First-principles data

Task: estimate the PET-MAD-S 1.6 (machine-learned potential) result for Sc4Pb5Ge3 (space group Cm).
Answer: volume 23.3 Å³/atom

Task: estimate the r2SCAN+rVV10 result for neutral B in an interstitial position in Mg2NiIn8 (space group P4/mmm) (33-atom cell).
Answer: density of states within about 0.4 eV of the Fermi level 0.394 states/eV per atom